DFT results

wurtzite GaN (P63mc), interstitial Fe, charge +3, spin 5/2, about C3v symmetry, nucleus: Ga with 4 N at 1.93 to 2.05 Å, 3.99 Å from the atom with the most spin, mean of 3 alike by HSE → ⁶⁹Ga quadrupolar coupling constant CQ 34.1 MHz, quadrupolar asymmetry parameter ηQ 0.11, local spin population from Voronoi analysis 0.016 electrons, s-projected spin magnetization within the atom's PAW sphere 0.003 electrons, p-orbital spin population in the atom's PAW sphere 0.010 electrons, d-orbital spin population in the atom's PAW sphere 0.004 electrons